Calculated properties

## Bi₂ScNaO₆ (R3), +1.5% biaxial strain in the (0001) plane
SCAN0 results
theoretical minimum direct band gap: 2.529 eV

## Zn₂Cs₂AsSb (P6̄m2)
DFT (PBEsol) results
lowest Γ-point phonon frequency excluding acoustic modes (imaginary reported as negative): 33.16 cm^-1